DFT results

Calculations on CaYZn2 (space group Fm-3m, No. 225) with r2SCAN+SOC yield a computed VBM–CBM gap of 0.00 eV.

Calculations on AgCu2AsTe4 (space group I-42m, No. 121) with r2SCAN yield a unit-cell parameter a of 6.162 Å, a unit-cell parameter c of 11.81 Å, a ρ of 6.077 g cm⁻³ and an avg. NN distance rNN of 2.593 Å.

Calculations on Pb4AsI5 (space group C2/m, No. 12) with PBEsol yield a volume of 38.1 Å³ per atom.

Calculations on Li3BrICl (space group Cc, No. 9) (+1.5% (100) biaxial strain, out-of-plane dimension fixed) with r2SCAN (remark: without LO-TO splitting) yield a top zone-centre optical mode of 351 cm⁻¹.